Crystal & Symmetry & System & Functional & Remark & Substitution energy E$_{sub}$ [eV] \\
\hline
CoB$_2$SnO$_6$ & R$\bar{3}$ & point defect Sb$_\text{Sn}$, 1 out of 4 & HSE06 & doubtful: it includes the strain energy of another functional's geometry & 2.44 \\
TiNb2Ga2 & P4/mbm & Ta substituting for Ti, 1 in 6 & HSE06 & - & -0.20 \\